Q: What does DFT (LDA) give for antipolar orthorhombic (Pbca) ZrO2 with Gd on 6.25% of the cation sites, Ge on 3.12% of the cation sites and compensating vacancies on 1.56% of the O sites (stress-free, one quasi-random Zr29Gd2GeO63 cell) (remark: not checked against measurements)?
A: The ΔE vs. Pca2_1 is -6.1 meV per formula unit.